Calculated properties

ZnTe, -0.5% isotropic strain within the (001) plane by HSE06@PBE -> theoretical band gap 1.92 eV [experimental value: unstrained ZnTe (F-43m): band gap = 2.3 eV (300 K)]
cubic spinel In₂ZnO₄ by r2SCAN+D4 (remark: without LO-TO splitting) -> top optical phonon 602 cm⁻¹